Crystal; Space group; System; Functional; Result
PdSeO4; C2/c; start: r²SCAN; GW (G₀W₀@r2SCAN); theoretical bandgap 3.43 eV
O6ScTaTi; C2/m; -; DFT (r2SCAN); V/N 11.4 A^3/atom